First-principles data

[DFT (PBEsol)] Sn9Pb [C2, No. 5]: E_f = -0.01 eV atom⁻¹
[DFT (r2SCAN)] Ti2ZrPb3O9 [P4/mmm, No. 123]: E_f = -2.55 eV atom⁻¹
[DFT (PBE)] NaCl-type copper(II) oxide: E_f = -0.55 eV atom⁻¹ [measured: CuO (tenorite, C2/c): formation enthalpy -157.3 kJ/mol (298 K)]
[PET-OMat-S+D3(BJ) (machine-learned potential)] Be2AsI [P3m1]: E_f = -0.15 eV atom⁻¹
[DFT (PBEsol)] titanium monosilicide [P6_3/mmc, No. 194]: E_f = -0.06 eV atom⁻¹ [measured: TiSi (orthorhombic, Pnma): formation enthalpy -39.2 kcal/mol, or -0.85 eV/atom]
[DFT (LDA)] Sn3Cu5Ni4 [P3m1, No. 156]: E_f = -0.11 eV atom⁻¹
[DFT (r2SCAN)] MgZnSe2 [Pmn21] (remark: doubtful: it includes the strain energy of another functional's geometry): E_f = -1.14 eV atom⁻¹
[DFT (PBE)] CoRh [R-3m, No. 166] (remark: doubtful: it includes the strain energy of another functional's geometry): E_f = 0.09 eV atom⁻¹